crystal & symmetry & method & result \\
\hline
rhombohedral Be$_3$ZnS$_3$Se & R3m, rhombohedral & DFT-PBEsol & lowest ω$_{opt}$(Γ) (< 0 if imaginary) 67.11 1/cm; ε$_∞$ (isotropic average) 5.842; κ$_{lat}$ ⊥ c at 300 K 32.02 W/m-K; isotropically averaged refractive index n(λ → ∞) 2.417; double refraction (n$_e$ − n$_o$) 0.022 \\
MoAs & P4/nmm & DFT (LDA) & lowest ω$_{opt}$(Γ) (< 0 if imaginary) 139.9 1/cm \\